First-principles data

crystal	symmetry	case	functional	result
Sb4SeTe5	Cm	at 2 GPa	PBE+D3(BJ)	cell length a 14.83 Å; length of lattice vector b 4.159 Å; c-axis length 9.277 Å; density 7.006 g/cm3; mean nearest-neighbour distance 2.851 Å; shortest Sb–X distance (X in the first shell) 2.685 Å
HScO2	Pa-3	-	PET-OMat-S+D3(BJ) (machine-learned potential)	V/N 8.8 Å³ per atom
Al3InP2As2	Pmm2	uniaxially strained by -1.6% along [100]	r2SCAN meta-GGA	electron band mass 0.30 m_0
SbSeS	C2/m	-	optB88-vdW	formation energy from the elements -0.29 eV per atom